DFT results

Crystal & Space group & Case & Method & ¹⁷O Fermi contact term [MHz] & Oxygen-17 anisotropic hyperfine constant b, defined by A∥ = a + 2b [MHz] & C$_{Q}$(¹⁷O) [MHz] & net spin within the atom's Voronoi cell [electrons] \\
\hline
α-quartz SiO2 & P3221 & interstitial O next to interstitial O, charge -1, spin 1/2, about C1 symmetry, nucleus: O with 2 Si at 1.61 to 1.64 Å, 2.42 Å from the atom with the most spin & DD-PBE0 on HSE06 geometries & -1.36 & -3.64 & -5.76 & 0.016 \\
monoclinic HfO$_{2}$ & P2$_{1}$/c & fluorine-on-oxygen substitution complexed with a fluorine-on-oxygen substitution, charge -1, spin 1/2, on the O site with 3 Hf at a mean 2.08 Å and the O site with 3 Hf at a mean 2.08 Å, about C1 symmetry, nucleus: O with 3 Hf at 2.02 to 2.09 Å, 3.64 Å from the atom with the most spin & PBEsol on HSE06 geometries & -9.68 & -4.36 & 0.65 & 0.058 \\